Calculated properties

formula & space group & case & functional & remark & result \\
\hline
2H-CdS (P6₃mc) with Br substituting for 1.39% of the S, 2.8×10²⁰ cm⁻³ & - & periodic neutral dopants, pristine r2SCAN+rVV10 cell & r2SCAN meta-GGA & not checked against measurements & difference in Fermi level depth in the conduction band (with SOC minus without, undoped host, rigid bands, equal electron count) -0.001 eV \\
added Na atom in a-HfAl$_2$O$_5$ & - & in charge state +1, E$_F$ = (E$_{VBM}$ + E$_{CBM}$)/2, averaged over the most favourable site per cell & r2SCAN meta-GGA & not checked against measurements; a learned potential made the glass; the glass settled further in some cells & incorporation energy with respect to bulk Na -1.67 eV; solution energy relative to a free sodium atom -2.75 eV \\
near-interface V_Al in a pseudomorphic Al$_{0.5}$Ga$_{0.5}$N/GaN(0001) heterostructure & - & 4.1 Å into Al$_{0.5}$Ga$_{0.5}$N from interface 1, Ga-face (0001) GaN against Al$_{0.5}$Ga$_{0.5}$N, site bonded to 4 N & HSE06 hybrid DFT & one site in one model; this method missed its lab check & E$_t$ − E$_v$ (0/-1), GaN 1.39 eV; E$_C$ − E$_t$ (0/-1, GaN) 1.82 eV; E$_t$ − E$_v$ (0/-1), Al$_{0.5}$Ga$_{0.5}$N 1.67 eV; E$_C$ − E$_t$ (0/-1, Al$_{0.5}$Ga$_{0.5}$N) 2.48 eV; E$_t$ − E$_v$ (-1/-2), GaN 1.81 eV; E$_C$ − E$_t$ (-1/-2, GaN) 1.40 eV \\
In-Zn-O in the amorphous phase (In:Zn at. ratio 1:2) & - & O atom (bonded to 2 In and 2 Zn; 3.59 Å from the defect) at an O vacancy holding one H (charge -1; as H on metal; the missing O was bonded to 2 In and 2 Zn; nearest metals In at 1.9 Å, Zn at 2.1 Å, Zn at 2.1 Å, In at 2.2 Å and Zn at 3.5 Å) & HSE06 on r²SCAN geometries & such values missed their lab check; a learned potential made the glass; it may ionize in a larger cell; metals trap two of the electrons, and in HSE06 such forms are almost never as stable as charge +1 & ¹⁷O NMR quadrupolar coupling parameter C_Q 1.77 MHz \\
formation of Pt(SiH$_2$Cl)(CH$_3$)$_2$Cl(CO)$_2$ from Pt(CH$_3$)$_2$(CO)$_2$ and SiH$_2$Cl$_2$ by gas-phase oxidative addition & - & - & ωB97X-D3(BJ) & the path may end in a higher isomer of the product & product Si-Cl distance for the bond that was broken 4.76 Å; Mayer bond index for the cleaved Si-Cl bond in the product 0.14; newly formed Pt–Si bond distance in the product 2.31 Å; Mayer bond order of the new Pt-Si bond in the product 0.84; newly formed Pt–Cl bond distance in the product 2.46 Å; Mayer bond order of the new Pt-Cl bond in the product 0.67 \\
clean β-Ga$_2$O$_3$(010) slab & - & ordered monolayer of the sulfonic acid C18H38O3S (R-SO3H → RSO3* + H*, R = octadecyl, H* on a surface anion) & optB88-vdW on rev-vdW-DF2 geometries & not checked against measurements; the uncoated surface has a lower, rebuilt form; a small difference, which magnifies errors & differential reaction energy per molecule from 1.46 to 2.91 molecules/nm² (negative = favorable) -4.7 eV; differential reaction energy per molecule from 2.91 to 4.37 molecules/nm² (negative = favorable) -4.6 eV \\
the aqueous cleavage of the Si-O bond of Si(OSiH3)(OH)2-OSiH3 (a cluster model of SiO2) by water & - & 2 further explicit waters, in pure water, associative path & r²SCAN-D4/SMD//B3LYP-D4 & this method missed its lab check & activation free energy at 25 °C (largest rise from the reactants or any earlier minimum) 75.2 kJ mol⁻¹; log10 of the per-bond transition state theory rate in s⁻¹ at 25 °C in pure H2O -0.4 \\
β-Si3N4(10-10) with 4.5 NH2 and 4.5 NH per nm² & - & O atom (bonded to Si of the surface; accepting 2 H bonds from N) of reacted O2 (split into O (on Si) and H2NO (with NH2 from the slab, with no bond to the surface)), coverage 0.76 per nm² & HSE06 ΔSCF on r²SCAN+rVV10 geometries & not checked against measurements; other products may be lower; less sure, as electrons probably drifted into a level that the hole pulls down & O 1s CLS relative to O coordinated to 2 H in an isolated H$_2$O molecule -6.41 eV \\
SiO$_2$ (amorphous, 4.1 surface F per nm²) & - & C atom (bonded to 3 H and Hf) of intact adsorbed Hf(MeCp)2Me(OMe), surface concentration Γ = 0.69 nm⁻² & r²SCAN ΔSCF on r²SCAN+rVV10 geometries & not checked against measurements; one small patch, and a learned potential made the glass; the surface is metastable, as it has a lower form; partly dissociated, with a bond stretched by over 18% & core-level C 1s binding-energy shift (relative to C bonded to 3 H and Hf in gaseous Hf(MeCp)2Me(OMe)) 0.34 eV; initial-state part of the C 1s shift (relative to C bonded to 3 H and Hf in gaseous Hf(MeCp)2Me(OMe)) 0.94 eV; final-state (screening) part of the C 1s shift (relative to C bonded to 3 H and Hf in gaseous Hf(MeCp)2Me(OMe)) -0.60 eV \\
4H-SiC & - & pair made of silicon-site arsenic and carbon-site chlorine (As$_{Si}$–Cl$_{C}$), 4H polytype, 0 charge state, Si site with 4 C neighbors at 1.89–1.90 Å and C site with 4 Si neighbors at 1.88–1.90 Å & r2SCAN meta-GGA & such values missed their lab check & initial-state C 1s core-level binding-energy shift relative to the perfect crystal (single atom 2.3 Å from the defect center, lower value of the 2 inequivalent sites at that distance) 0.66 eV; C 1s BE(defective) − BE(pristine), initial state only, 2-atom mean for the higher-valued of 2 kinds of site at 2.3 Å from the defect centre 0.73 eV; initial-state C 1s BE shift vs. the perfect crystal (avg. of 2 atoms, 3.4 Å from defect center) 0.42 eV; initial-state C 1s BE shift vs. the perfect crystal (avg. of 3 atoms, 4.2 Å from defect center) 0.00 eV; initial-state C 1s BE shift vs. the perfect crystal (avg. of 2 atoms, 4.3 Å from defect center) 0.35 eV \\
trigonal Ni$_2$Al$_3$ & P-3m1 & (10-10) face, D513 structure, 17.3 Å slab, relaxed in the 1×1 cell, cut between atomic planes 1.16 Å apart, with Al outermost on one side and Ni and Al on the other, on the side cut with Al outermost, for the outermost Al atom & r2SCAN meta-GGA & - & outward relaxation relative to the bulk-terminated position -0.07 Å; in-plane displacement from the bulk position 0.31 Å; q$_{Bader}$ 1.26 e; d$_{min}$(Al-Ni) 2.289 Å \\
cubic Ag & Fm-3m & copper replacing silver at the intrinsic stacking fault on the (111) plane & PBEsol on rescaled r²SCAN geometries (VASP) & not checked against measurements & segregation energy at the site closest to the fault plane (negative = bound) 0.006 eV; minimum segregation energy among sites near the fault, negative if attractive 0.000 eV \\